Simulation summary

optB88-vdW//rev-vdW-DF2 predicts that Al(CH3CH(CH2)CH3)3 adsorbed on Al-terminated θ-CuAl2(001) precovered with 1.6 hfac per nm² (1.83 nm² cell, hfac: hexafluoroacetylacetonate) (remark: the same calculation in rev-vdW-DF2 missed its lab check on clean surfaces; the surface itself rearranges; it may split as it lands) has an adsorption energy ΔE_ads (exothermic negative) of -1.26 eV.
rev-vdW-DF2//r2SCAN+rVV10 predicts that octafluorocyclobutane adsorbed on a free monolayer of WS2 (non-dissociative adsorption, θ = 0.72 nm⁻²) (remark: not checked against measurements) has an adsorbate binding energy Eb (more negative = stronger binding) of -0.27 eV.
ωB97M-V//r2SCAN+rVV10 predicts that O3 on an initially clean, non-crystalline HfO2 surface (non-dissociative adsorption, θ = 0.84 nm⁻²) (remark: not checked against measurements; one small patch, and a learned potential made the glass) has an adsorbate binding energy Eb (more negative = stronger binding) of -1.27 eV.
optB88-vdW//rev-vdW-DF2 predicts that adsorbed CH3 on Mo(110) with preadsorbed I at 6.2 atoms/nm² (surface cell area 1.12 nm²) (remark: the same calculation in rev-vdW-DF2 missed its lab check on clean surfaces) has an adsorption energy ΔE_ads (exothermic negative) of -1.92 eV and a change in adsorbate binding energy from the clean surface (positive = weakened, negative = strengthened) of 0.66 eV.
rev-vdW-DF2//r2SCAN+rVV10 predicts that SiMe3(NMe2) adsorbed on hydroxylated monoclinic ZrO2(-111), with 2.3 terminal OH, 2.3 bridging OH and 2.3 H2O per nm² (non-dissociative adsorption, θ = 0.75 nm⁻²) (remark: not checked against measurements) has an adsorbate binding energy Eb (more negative = stronger binding) of -0.68 eV.
HSE06-D3//r2SCAN+rVV10 gives SiMe3(NMe2) adsorbed on Ge(110), with one H on each top Ge atom (non-dissociative adsorption, θ = 0.74 nm⁻²) (remark: not checked against measurements) an adsorbate binding energy Eb (more negative = stronger binding) of -0.54 eV.
RPBE//rev-vdW-DF2 gives H2 on Al/Ir-terminated IrAl(110) with 4.9 preadsorbed I atoms/nm² (surface cell area 1.02 nm²) (remark: the same calculation in rev-vdW-DF2 missed its lab check on clean surfaces; it may split as it lands) an adsorption energy ΔE_ads (exothermic negative) of 0.04 eV and a change in adsorbate binding energy from the clean surface (positive = weakened, negative = strengthened) of 0.04 eV.
rev-vdW-DF2//r2SCAN+rVV10 predicts that H2O2 on hydroxylated wz-ZnO(0001) with 5.6 nm⁻² bridging OH (non-dissociative adsorption, θ = 0.92 nm⁻²) (remark: not checked against measurements; the slab has an unscreened polarization field; at best metastable, as a reacted form is lower in r2SCAN+rVV10; a bond of the surface opens) has an adsorbate binding energy Eb (more negative = stronger binding) of -1.48 eV.